Simulation summary

Cu2AgPS4 (I-42m); PET-OMat-S+D3(BJ) (machine-learned potential); ΔEf: -0.3 eV per atom
Zn2SrF6 (C2/m), biaxially strained by +2.4% in the (001) plane; hybrid DFT (HSE06); calculated direct band gap: 7.164 eV
SnRb2BrI3 (Immm); PET-OMat-S (machine-learned potential) (remark: without LO-TO splitting); highest optical phonon frequency at Γ: 89 cm^-1
Sc2GeC (R3m); DFT (LDA); density of states within about 0.2 eV of the Fermi energy: 0.332 states/eV per atom; average band velocity magnitude at EF: 5.070 10⁵ m/s
HfAg2LiNaS4 (P-42m), biaxially strained by +2% in the (001) plane; DFT (PBEsol); calculated band gap: 1.7 eV
CdBa3O4 (Cmmm); SOGGA; Debye temperature from elastic wave velocities: 251.5 K
Al4PAs3 (R3m), biaxially strained by +1% in the (0001) plane; GFN1-xTB (tight binding); average volume per atom: 22 A^3/atom
AlGa3SbAs3 (P3m1); DFT (r2SCAN) (remark: without LO-TO splitting); highest optical phonon frequency at Γ: 361 cm^-1
Sc2ZrGa (Pmm2); OFR2; ΔEf: -0.3 eV per atom
InMoO4F (C2/m), at 6 GPa; DFT (PBEsol); average volume per atom: 14 A^3/atom
MoCo3 (Pm-3m); DFT (PBEsol); magnetic moment per atom: 0.1 μB per atom
PbGe3Sn2S2Se4 (Amm2); hybrid DFT (HSE06) (remark: doubtful: it includes the strain energy of another functional's geometry); mixing enthalpy with respect to I4mm Pb2SnSSe2 and I4mm Ge2SnSSe2: 0.626 meV atom⁻¹